DFT results

compound	system	method	remark	result
RuO(chd)* dissociation to RuO* + chd* on the (10-11) surface of ruthenium	chd: 1,3-cyclohexadiene	RPBE//rev-vdW-DF2	this method puts whole depositions too far uphill	reaction energy (each species adsorbed separately) 0.10 eV
bare Mo(110) slab	reaction Ru(EtCp)(NC4H4) → Ru(EtCp)* + NC4H4* (Ru(EtCp)(NC4H4) = (ethylcyclopentadienyl)(pyrrolyl)ruthenium), 1.12 nm² cell	optB88-vdW//r2SCAN+rVV10	not checked against measurements	reaction energy (from the separated reactants to the adsorbed products, with the surface annealed) -4.29 eV